| Compound | Space group | Functional | Theoretical band gap [eV] |
|---|---|---|---|
| Pb5STe4 | #44 | r2SCAN meta-GGA | 0.9 |
| Ag3ZnCu2Y6 | #107 | DFT (PBEsol) | 0.0 |